Calculations on Li3Pb (Fm-3m) with DFT (r2SCAN) yield a superconducting critical temperature Tc at μ* = 0.10 of 1.2 K and a superconducting critical temperature Tc at μ* = 0.16 of 0.32 K.

With r²SCAN and HSE06, we obtain for rhombohedral YbAgO2 (ytterbium silver oxide) (R-3m, No. 166) a high-frequency relative permittivity of 4.34, an ionic dielectric constant ε_ion of 4.57, a refr. index of 2.08, a double refraction of 0.069, a sub-gap reflectivity R of 0.124 and an electronic polarizability αe of 7.95 Å³ per formula unit.

With DFT (r2SCAN), we obtain for orthorhombic CaMgSi (calcium magnesium silicide) (Pnma, No. 62) (temperature: 600 K) a median mean free path of heat-carrying phonons of 11 nm, a median group velocity of heat-carrying phonons of 3.6 km s⁻¹ and a median lifetime of heat-carrying phonons of 2.9 ps.

With DFT (r2SCAN), we obtain for hexagonal Y-Pd-Pt-In compound Y3PdPt2In3 (P-62m, No. 189) a superconducting critical temperature Tc at μ* = 0.10 of 3.9 K and a superconducting critical temperature Tc at μ* = 0.16 of 1.9 K.